According to r2SCAN, an O atom (of a hydroxyl; neighbours Ga at 1.95 Å (which has 4 O), Ga at 2.07 Å (5 O), In at 2.53 Å (6 O); H at 0.981 Å; 0.98 Å from the defect) at interstitial H (charge -1; as a hydroxyl; nearest metals Ga at 2.5 Å, Ga at 2.5 Å, Zn at 2.6 Å, Zn at 3.0 Å and In at 3.3 Å) in a-InGaZnO₄ (remark: not checked against measurements; a learned potential made the glass; it may ionize in a larger cell; metals trap two of the electrons, and in HSE06 such forms are almost never as stable as charge +1; includes a lasting rearrangement of the glass; without the cell's charged background, about 0.2 eV higher per unit of positive charge; with the core hole its sign may differ) has an initial-state O 1s binding-energy shift (relative to its element's mean in the defect-free film) of 0.84 eV and an initial-state O 1s binding-energy shift (relative to the same atom without the defect) of 0.56 eV.
At the r2SCAN level, an O atom (bonded to 4 In; 3.72 Å from the defect) (the higher in shift of 2 such) at interstitial H (charge -1; as a hydroxyl; nearest metals In at 2.7 Å, In at 2.7 Å, Ga at 2.9 Å, In at 3.0 Å and In at 3.0 Å) in amorphous In-Ga-O with In:Ga = 1:1 (remark: not checked against measurements; a learned potential made the glass; metals trap two of the electrons, and in HSE06 such forms are almost never as stable as charge +1; without the cell's charged background, about 0.2 eV higher per unit of positive charge; with the core hole its sign may differ) shows an initial-state O 1s binding-energy shift (relative to its element's mean in the defect-free film) of 0.14 eV and an initial-state O 1s binding-energy shift (relative to the same atom without the defect) of 0.06 eV.